{"formula": "oxygen vacancy in 4:2:3 amorphous In-Ga-Zn oxide (In:Ga:Zn cation ratio)", "case": "number of atoms: 168, sample index: 3", "xc": "DD-PBE0 + transition-state theory with r2SCAN prefactors", "remark": "a learned potential made the glass; not checked against measurements; corrected for the glass's own relaxation", "log10(D [cm²/s]) (q = +2, T = 100 °C)": -23.1, "log10(D [cm²/s]) (q = +2, T = 200 °C)": -18.5, "log10(D [cm²/s]) (q = +2, T = 300 °C)": -15.4, "log10(D [cm²/s]) (q = +2, T = 400 °C)": -13.2}
{"formula": "one adsorbed Zn atom on an Ta(110) substrate", "xc": "r2SCAN+rVV10", "remark": "this method missed its lab check on barriers", "E_d (hopping, easiest direction) [eV]": 0.177}
{"formula": "aqueous-phase Ge–O bond scission by F⁻ in the GeF3-OSiH3 model cluster for the oxide of SiGe", "case": "3 additional explicit water molecules, 1 M etchant, associative mechanism", "xc": "r2SCAN-D4/SMD//B3LYP-D4", "remark": "this method missed its lab check; no saddle was found, so a constrained structure stands in for it; in ωB97M-V/SMD it lies below a neighboring minimum, so is no barrier from that side", "first transition-state free energy with respect to infinitely separated reactants (germanium–oxygen bond formation and hydrogen transfer, 25 °C) [kJ mol⁻¹]": 36.1}
{"formula": "surface reaction SiBr3CH3(ad) → SiBr3(ad) + CH3(ad) on Si-terminated TiSi2(021) (C49 phase, axis order a < c < b)", "xc": "RPBE//rev-vdW-DF2", "remark": "the reactant is unbound in this method, so this means little", "E_a from the adsorbed reactant [eV]": 1.83}
{"formula": "gas-phase reaction YCp2(SiMe3) → YCp2 + SiMe3", "xc": "PBE0-D3(BJ)", "R(Y-Si_LG) in the reactant, LG = leaving group [Å]": 2.922, "summed Wiberg-Mayer bond order to the departing ligand": 0.72, "relaxed stretching force constant of the bond being broken [N/m]": 83, "net charge on the dissociating ligand in the undissociated reactant from Bader analysis [e]": -0.62, "vertical bond dissociation energy, electronic energy only [kJ mol⁻¹]": 257}
{"formula": "elementary step Rh(C2H5)Cl2* + * → Rh(C2H4)Cl2* + H* on Rh(111)", "xc": "r2SCAN+rVV10//rev-vdW-DF2", "remark": "this method puts whole depositions too far uphill; the slab's lower magnetic state isn't used", "Δ_rE for separately adsorbed species [eV]": -0.41}
{"formula": "an isolated pair of neutral Be and Pd atoms", "case": "lowest electronic state found, relative to the separate atoms", "xc": "scalar-relativistic MP2", "remark": "not checked against measurements", "potential energy of interaction with the atoms 1.5 Å apart [eV]": -0.550, "potential energy of interaction with the atoms 1.6 Å apart [eV]": -1.594}
{"formula": "amorphous InGaZnO4", "case": "O atom (bonded to 1 In, 1 Ga and 1 Zn; 3.10 Å from the defect) at an O vacancy (charge 0; the missing O was bonded to 1 In and 2 Ga; nearest metals Ga at 1.9 Å, In at 2.2 Å, Ga at 3.0 Å, In at 3.0 Å and Zn at 3.5 Å)", "xc": "r²SCAN", "remark": "not checked against measurements; a learned potential made the glass; includes a lasting rearrangement of the glass; with the core hole its sign may differ", "ΔE_B(O 1s, initial state) with respect to the pristine-film O average [eV]": -0.02, "initial-state O 1s core-level binding energy shift relative to the same atom in the defect-free structure [eV]": 0.20}
{"formula": "dimer-reconstructed Ge(100)-(2×1) surface with each dimer atom capped by one Cl", "case": "etch step (*Ge)2GeCl2 + Cl2(g) → (*Ge)GeCl3 + *GeCl (Cl2 breaking the Ge-Ge back bond; once the site has reacted with 1 Cl2), cell area 1.28 nm²", "xc": "transition-state theory on RPBE//r2SCAN+rVV10", "remark": "r2SCAN+rVV10 missed its lab check on barriers; a lower path may exist; includes the strain of a crowded layer", "log10 of the rate in s⁻¹ at which a free site reacts over the barrier with the gas at 1 Torr, 25 °C": -15.3, "log10 of the rate in s⁻¹ at which a free site reacts over the barrier with the gas at 1 Torr, 250 °C": -7.8, "log10 of the rate in s⁻¹ at which a free site reacts over the barrier with the gas at 1 Torr, 600 °C": -3.6}
{"formula": "AlI3 adsorbed on Al/Rh-terminated RhAl(110) precovered with 2.8 Me-amd per nm²", "case": "1.77 nm² cell, Me-amd: N,N'-dimethylacetamidinate", "xc": "r2SCAN+rVV10//rev-vdW-DF2", "remark": "the same calculation in rev-vdW-DF2 missed its lab check on clean surfaces; it may split as it lands", "energy of adsorption (negative = exothermic) [eV]": -3.00}
{"formula": "reaction Ni(iPr-amd)2* → Ni(CH3CH(CH3)NC(CH2)NCH(CH3)CH3)(iPr-amd)* + H* on Si-terminated NiSi2(111)", "case": "iPr-amd: N,N'-diisopropylacetamidinate", "xc": "harmonic transition-state theory on r2SCAN+rVV10//rev-vdW-DF2", "remark": "the same calculation in rev-vdW-DF2 missed its lab check on barriers", "log10(k_f/s⁻¹) at 200 °C": -5.3, "log10(k_f/s⁻¹) at 300 °C": -2.1, "log10(k_f/s⁻¹) at 400 °C": 0.2, "log10 of the reverse rate coefficient in s⁻¹ per surface site at 300 °C, for unit coverages of the reacting species": -8.0, "log10 γ at 300 °C, γ = reaction probability per gas-surface collision": 0.0}
{"formula": "amorphous Si3N4 with 4.3 NH2 and 4.3 NH per nm²", "case": "reaction N-H* + AlH3(NMe3) → N-AlH2(NMe3)* + H2 (AlH3(NMe3) = trihydrido(trimethylamine)aluminium), 1.16 nm² cell", "xc": "rev-vdW-DF2//r2SCAN+rVV10", "remark": "not checked against measurements; its edge-sharing tetrahedra may be unusually reactive; one patch of a glass that a learned potential made; the slab has a lower form", "energy change of reaction from isolated reactants to adsorbed products [eV]": -1.08, "net reaction energy with reactants and products at infinite separation [eV]": -0.96, "reaction energy from the separated reactants to the separated products, with the surface annealed [eV]": -1.19, "desorption energy of the gaseous by-product [eV]": 0.12}